DFT results

optPBE-vdW run on Cs3MnO3 [P1], Sr substituting for Cs (5-fold site), 1 in 12 (remark: doubtful: it includes the strain energy of another functional's geometry) finished: ΔE_sub = -0.68 eV
LDA run on ordered Hf0.5Ti0.5Se2 [#10], Ta replacing Ti (TaTi), sublattice concentration 1/4 (remark: doubtful: it includes the strain energy of another functional's geometry) finished: ΔE_sub = 1.23 eV
PET-OMat-S (machine-learned potential) run on Mg3CrPt12 [P4/mmm], Ca substituting for Mg (site 1 of 2), 1 in 6 finished: ΔE_sub = 0.28 eV
PET-OMAD-S (machine-learned potential) run on Bi1 Ga1 Te2 [#166], S replacing Te (STe), sublattice concentration 1/14 finished: ΔE_sub = -0.10 eV
PET-OMAD-S (machine-learned potential) run on La4PdZn [P4/mcc], Au substituting for Pd, 1 in 4 (remark: doubtful: it relaxed to a cell whose proportions differ from the given one's by over 8%) finished: ΔE_sub = 0.03 eV
PBEsol run on chalcopyrite CdSiAs2 [I-42d], Ge substituting for As, 1 in 16 finished: ΔE_sub = 1.12 eV
SevenNet-l3i5 (machine-learned potential) run on Ba2IrO4 [I4/mmm], Br substituting for O (next to 1 Ir), 1 in 20 finished: ΔE_sub = 1.88 eV
MACE-MPA-0 (machine-learned potential) run on ordered In0.6Ga0.4N [#119], Al replacing Ga (AlGa), sublattice concentration 1/10 finished: ΔE_sub = -1.80 eV
MACE-MPA-0 (machine-learned potential) run on C5 Nb2 Ta2 Ti1 [#160], Hf replacing Nb (HfNb) (site 2 of 2), sublattice concentration 1/8 finished: ΔE_sub = -0.96 eV
PBEsol+D3 run on Al1 As3 Ga5 Sb3 [#8], Se replacing As (SeAs) (site 3 of 3), sublattice concentration 1/9 (remark: doubtful: it includes the strain energy of another functional's geometry) finished: ΔE_sub = 0.28 eV
MS-PBEl run on Al7 Ni1 [#225], Si replacing Al (SiAl) (next to 12 Al), sublattice concentration 1/28 (remark: doubtful: it includes the strain energy of another functional's geometry) finished: ΔE_sub = 0.39 eV
r²SCAN run on Al1 Zn7 [#187], Cd replacing Zn (CdZn) (site 3 of 3), sublattice concentration 1/21 finished: ΔE_sub = 0.32 eV